Calculated properties

HSE run on monoclinic Li3Nd2B3O9 (space group P21/c, no. 14) (remark: 4f levels left out) finished: computed E_g = 6.47 eV
r2SCANh run on triclinic lithium tantalate (space group P-1, no. 2), no spin finished: computed E_g = 4.71 eV [lab value: LiTaO3 (R3c): band gap 4.6 eV]
HSE run on Mg8Hg3ZrS12 (space group P1) finished: computed E_g = 1.51 eV
r2SCAN0 run on ilmenite-type manganese titanate finished: computed E_g = 4.86 eV